| formula | symmetry | case | theory | remark | result |
|---|---|---|---|---|---|
| NbVMoO8 | #1 | - | r²SCAN+U | - | net spin moment 0.00 Bohr magnetons per atom |
| LaNi12Be | Fm-3c | - | r²SCAN+rVV10 | the magnetic order is undecided | net spin moment 0.51 Bohr magnetons per atom |
| Nb2Pd3Be12Ga2 | #166 | - | r²SCAN | - | ΔH_f -0.24 eV/atom |
| Heusler Ir2MnAl | - | - | r²SCAN | - | maximum local moment m_max 3.77 Bohr magnetons; saturation magnetic polarisation J_s 0.00 T; abs(P(E_F)) 0.0 %; ferromagnetic stabilization energy relative to the lowest competing magnetic order -31 meV per magnetic atom |
| CsCoFeO4 | I-4 | - | r²SCAN+rVV10 | - | ΔH_f -1.53 eV/atom |
| LaHSe | #62 | - | PBE | - | V/N 19.8 A^3/atom |
| Rb2MgZnF6 | #123 | - | HSE06 | - | calculated E_g^dir 8.17 eV |
| Ruddlesden–Popper Na2La2Ti3O10 | - | - | PBE | - | net spin moment 0.00 Bohr magnetons per atom |
| La3Cu3Sb4 | #220 | gap: HSE06, wavelength: 589, thickness: 500 | an independent-particle absorption spectrum (r²SCAN+rVV10, shifted to HSE06's gap) | - | calculated optical absorption edge minus bandgap 0.18 eV; variation of the optical absorption onset with polarisation 0.00 eV; optical absorption coefficient α at 589 nm 61.81 per μm; maximum theoretical power conversion efficiency (PCE) of a solar absorber layer 500 nm thick 14.3 %; real part of the complex refractive index at 589 nm 4.61; birefringence (λ = 589 nm) 0.000 |
| Rb3Cu3Sb2 | #166 | - | HSE06 | - | V/N 32.2 A^3/atom |
| KAgZnF4 | #107 | - | r²SCAN, harmonic | - | lowest zone-centre optical mode frequency calculated with r2SCAN (negative if imaginary) -21 cm^-1; r2SCAN frequency of the highest-lying Γ phonon before the LO-TO correction 469 cm^-1; lowest wavenumber of the cell-doubling phonons calculated with r2SCAN (negative if imaginary) -74 cm^-1; most negative vibrational frequency with the r2SCAN meta-GGA (0 if all frequencies are real) -74 cm^-1; maximum phonon wavenumber at the r2SCAN level 539 cm^-1 |
| Rb2KFeF5 | #69 | - | r²SCAN+U | - | maximum local moment m_max 3.46 Bohr magnetons; saturation magnetic polarisation J_s 0.00 T; ferromagnetic stabilization energy relative to the lowest competing magnetic order -27 meV per magnetic atom |